Simulation summary

Crystal, Symmetry, Case, Functional, Remark, Result, observed
Ca2MgAsSb, Cmc21, -, DFT (LDA), -, computed band gap E_g 1.01 eV, -
Au₂CrO₂, P3̄m1, lattice fixed to that of Ag₂CrO₂, DFT-HSE06, doubtful, mean density of states in a window of roughly ±0.2 eV centred on E_F 0.237 states/eV per atom, -
CaMnCr₄Se₈, F4̄3m, uniaxial strain ε = +0.5% along [111], r²SCAN+rVV10, -, maximum atom-resolved spin moment 4.473 Bohr magnetons, -
AgAlF₆, R3̄, -, SevenNet-0 (machine-learned potential), -, second-order elastic constant C44 34.58 GPa; ν_VRH 0.223; polycrystalline longitudinal sound velocity 3.950 km/s; polycrystalline transverse sound velocity 2.358 km/s; θ_D^el 328.1 K, -
Li₄Si₂SeS₅, P1, -, DFT-r2SCAN, -, highest zone-center phonon frequency of the computed cell 592.5 cm-1; enthalpy of mixing ΔH_mix from the Cc end members Li₂SiSe₃ and Li₂SiS₃ -3.668 meV/atom, -
palladium selenate, C2/c, -, DFT-PBEsol, -, lowest Γ-point phonon frequency excluding acoustic modes (imaginary reported as negative) 94.69 cm-1, -
GaAlBP3, P3m1, -, GW (G₀W₀@HSE06), -, computed band gap E_g 1.95 eV, -
LiNaAg₂I₄, I4̄2m, -, MS-B86bl, -, effective mass of electrons 0.30 mₑ, -
Ni₅Pd₃Ag₂, C2, -, EAM (force field), -, polycrystalline transverse sound velocity 1.961 km/s; θ_D^el 275.1 K, -
HfCuAl, P6̄m2, -, DFT-PBEsol, -, second-order elastic constant C33 176.9 GPa; second-order elastic constant C44 93.98 GPa; ħω_p (directional average) 4.047 eV; Drude ħω_p (ab-plane component) 3.865 eV; intraband plasma frequency ω_p (E ∥ c) 4.388 eV; orientationally averaged ρλ figure of merit 13.80 10⁻¹⁶ Ω m², -
silver metagermanate, Cc, -, DFT-PBEsol, -, formation energy -0.80 eV/atom, -
BaCaGe₄O₁₀, P1, -, SevenNet-l3i5 (machine-learned potential), -, formation energy -2.01 eV/atom, -
Mg₂Cd₃ZnS₆, P4̄m2, -, DFT-r2SCAN, -, hole effective mass (harmonic mean over directions) 0.555 mₑ, -
chalcopyrite ZnSiP2, I-42d, -1% biaxial strain in the (100) plane, DFT-r2SCAN, -, unit-cell parameter c 10.35 angstrom; ρ_calc 3.459 g cm⁻³; average distance from each atom to its closest neighbor 2.271 angstrom; minimum distance from Si to its nearest neighbors 2.244 angstrom; largest Si–ligand distance in the first coordination shell 2.246 angstrom; ε_⊥ (normal to the (100) plane) 0.880 %, "unstrained ZnSiP2 (I-42d): density = 3.35 g/cm³ (298 K, pycnometry); unstrained ZnSiP2 (chalcopyrite, I-42d): a = 5.4, c = 10.441 Å (298 K)"
CdZn₃Se₂Te₂, Cm, (001) plane strained biaxially by +1.2%, PET-MAD-S 1.6+D3(BJ) (machine-learned potential), -, cell volume per atom 26.9 Å^3/atom, -
Ba₂Ag₂S₂Se, C2/m, -, PET-OMat-S (machine-learned potential), -, cell volume per atom 29.4 Å^3/atom, -